Calculated properties

At the transition-state theory on rev-vdW-DF2//r²SCAN+rVV10 level, the reaction O-H* + Ru(cymene)(chd) → O-Ru(chd)(cymene·H)* (Ru(cymene)(chd) = (1,3-cyclohexadiene)(p-cymene)ruthenium) at a full inhibitor layer of acetic acid (bound by AcOH + OH* → C2H3O2* + H2O; 3.4 per nm²), less one molecule per cell, on amorphous SiO2 with 4.1 OH per nm² (1.45 nm² cell, gas at 10 Pa) (remark: not checked against measurements; an unconfirmed saddle; one patch of a glass that a learned potential made; the product can fall back, so it assumes a further step that takes 1 s; the slab has a lower form; with estimated vibrations) shows a log10 of the net turnover frequency in s⁻¹ at 150 °C, neglecting competing reactions of -20.2, a log10 of the net turnover frequency in s⁻¹ at 250 °C, neglecting competing reactions of -19.4 and a log10 of the net turnover frequency in s⁻¹ at 350 °C, neglecting competing reactions of -18.9.